Calculated properties

hexagonal Cs₃Pt₃In₅ (#187); DFT-r2SCAN; elastic shear modulus 8 GPa; E 19 GPa
rhombohedral SnSb₄As₃ (#160); DFT-r2SCAN; elastic shear modulus 21 GPa; E 52 GPa
cubic Hf₆InSb (#200); DFT-r2SCAN; elastic shear modulus 44 GPa; E 117 GPa
tetragonal Sc₄FeRu₄Rh (#83); DFT-r2SCAN; elastic shear modulus 76 GPa; E 196 GPa